* Ba3Ta2O8 [R-3m]: r2SCAN+D3(BJ)-ATM highest zone-centre vibration of the computed cell 882.9 cm⁻¹
* CdZn2SeS2 [Cc]: Stillinger-Weber (force field) highest zone-centre vibration of the computed cell 450.1 cm⁻¹, energy of mixing from CdZn2Se3 and CdZn2S3 in the Cc structure 8.572 meV/atom
* HfZr2Pt3Ni3Zn3 [Imm2]: PET-OMat-S (machine-learned potential) highest zone-centre vibration of the computed cell 201.0 cm⁻¹
* CdZn3Te3Se [Pmm2]: r²SCAN highest zone-centre vibration of the computed cell 193.3 cm⁻¹, energy of mixing from CdZn3Se4 and CdZn3Te4 in the Pmm2 structure 20.41 meV/atom
* Ru2PdPtO8 [Immm]: HISS highest zone-centre vibration of the computed cell 833.5 cm⁻¹
* SnGe6C [Pm]: PET-MAD-S 1.6 (machine-learned potential) highest zone-centre vibration of the computed cell 604.8 cm⁻¹
* HfVI6 [C2/m], +1.5% biaxial strain in the (0001) plane, other dimensions held: CHGNet 0.3.0+D3(BJ) (machine-learned potential) highest zone-centre vibration of the computed cell 138.3 cm⁻¹, energy relative to the unstrained cell 1.258 meV/atom, mean in-plane stress, positive in tension 0.403 GPa
* MgScAg4 [F-43m]: PBEsol highest zone-centre vibration of the computed cell 270.9 cm⁻¹, Poisson's ratio (Hill average) 0.328, longitudinal speed of sound in a polycrystal 4.420 km/s, transverse speed of sound in a polycrystal 2.237 km/s, elastic Debye temperature 281.2 K
* alpha-germanium(II) sulfide: LDA (remark: doubtful: it relaxed to a cell whose proportions differ from the given one's by over 8%) highest zone-centre vibration of the computed cell 314.4 cm⁻¹
* Sr3Ga2As4 [C2/c]: HSE06 highest zone-centre vibration of the computed cell 241.3 cm⁻¹
* Cu4In3AuSn4 [I-42m]: PBEsol highest zone-centre vibration of the computed cell 190.6 cm⁻¹
* KNaAsH [P3m1]: PBEsol highest zone-centre vibration of the computed cell 1933 cm⁻¹
* BaSr2PbSb2O [I4mm]: PBEsol highest zone-centre vibration of the computed cell 264.0 cm⁻¹
* ScGe2SbSe2S3 [Cm]: PET-OMat-S (machine-learned potential) highest zone-centre vibration of the computed cell 288.3 cm⁻¹
* Mg2NbN3 [C2/c]: HSE06 highest zone-centre vibration of the computed cell 816.3 cm⁻¹
* Cd3Ir2Ag [P4/mmm]: SevenNet-0 (machine-learned potential) highest zone-centre vibration of the computed cell 169.9 cm⁻¹